Calculated properties

- K3Sb in P63/mmc, (0001) surface, 21.4 Å film: DFT-LDA computed min. direct gap 0.499 eV; vs experiment: K3Sb (hexagonal, Na3As type, P63/mmc): band gap = 1.1 eV (n-type)
- CsRbPt₃S₄ (cesium rubidium platinum sulfide) in Fmm2, No. 42, (110) facet, t_film = 5.5 Å: HSE06@PBE (remark: doubtful: the step to a band edge, which was taken from another method's bands, may not hold here) computed min. direct gap 1.226 eV
- Pb2STe in R-3m, (11-20) surface, 8.9 Å film: HSEsol computed min. direct gap 1.794 eV
- ordered Sc₀.₆Al₀.₄N in Immm, No. 71, (010) facet, t_film = 8.9 Å: GGA-PBE computed min. direct gap 0.748 eV